Calculated properties

amorphous InGaZnO4, O atom (bonded to 2 In and 2 Ga; 3.98 Å from the defect) at interstitial H (charge -1; as H on metal; nearest metals Ga at 1.8 Å, In at 2.0 Å, Ga at 2.9 Å, In at 2.9 Å and In at 3.0 Å) | DFT-r2SCAN (remark: not checked against measurements; a learned potential made the glass; usually not the lowest form at this charge; without the cell's charged background, about 0.2 eV higher per unit of positive charge; with the core hole its sign may differ) | initial-state chemical shift of the O 1s binding energy from its mean in the defect-free film -0.31 eV | initial-state O 1s core-level shift (CLS) from the same atom's binding energy in the pristine structure -0.53 eV